Simulation summary

La3Ni2In4 [C2/m] by r2SCAN -> reflectance (450 nm) 53 %, reflectance (550 nm) 56 %, reflectance (633 nm) 53 %, reflectance (650 nm) 54 %